Q: What does DFT-PBEsol give for Rh7Ag (Fm-3m)?
A: The formation enthalpy is 0.2 eV atom⁻¹.

Q: What does PET-MAD-S 1.6 (machine-learned potential) give for SrTaH7 (P21/m)?
A: The formation enthalpy is -0.1 eV atom⁻¹.

Q: What does SevenNet-0 (machine-learned potential) give for La2Sc2HfZrPt4 (C222) (remark: doubtful: it relaxed to a cell whose proportions differ from the given one's by over 8%)?
A: The formation enthalpy is -1.0 eV atom⁻¹.

Task: estimate the DFT-PBEsol result for Ca2SnSiP4 (I-4).
Answer: formation enthalpy -0.6 eV atom⁻¹

Q: What does rev-vdW-DF2 give for Nb4Ag (I4/m) (remark: doubtful: it includes the strain energy of another functional's geometry)?
A: The formation enthalpy is 0.2 eV atom⁻¹.

Task: estimate the SevenNet-l3i5 (machine-learned potential) result for Sr2CuAuO4 (C2/m).
Answer: formation enthalpy -1.6 eV atom⁻¹

Q: What does DFT-PBEsol give for Zr3Pd2Ni2Bi2As2 (Pm)?
A: The formation enthalpy is -0.6 eV atom⁻¹.

Q: What does r2SCAN+SOC give for WRu6Ti5 (Cmmm)?
A: The formation enthalpy is -0.7 eV atom⁻¹.

Task: estimate the DFT-r2SCAN result for Ir5Ge (C2/m) (remark: doubtful: it includes the strain energy of another functional's geometry).
Answer: formation enthalpy 0.1 eV atom⁻¹

Q: What does DFT-PBEsol give for Hf4NbMoN6 (Amm2)?
A: The formation enthalpy is -1.5 eV atom⁻¹.

Q: What does PBEsol+D3 give for ordered Mg0.5Zn0.5Se (P3m1)?
A: The formation enthalpy is -0.9 eV atom⁻¹.

Task: estimate the DFT (LDA) result for Y2Cu2In (P4/mbm) (remark: doubtful: it includes the strain energy of another functional's geometry).
Answer: formation enthalpy -0.4 eV atom⁻¹